Calculated properties

When a neutral Sc atom on Ga's site in clean GaN(000$\bar{1}$)-(2×2) surface with Ga adatoms (periodic surface cell, 1.05 nm²) is calculated with HSE06-D3(BJ)//r²SCAN+rVV10 (remark: r2SCAN+rVV10 missed its lab check), the segregation energy, sixth layer → adatom position, negative if favourable is -1.57 eV, the ΔE$_{seg}$ from layer 6 to layer 2, negative when the atom prefers layer 2 is -1.33 eV and the layer-6-to-layer-4 segregation energy, negative values favour segregation is -0.04 eV.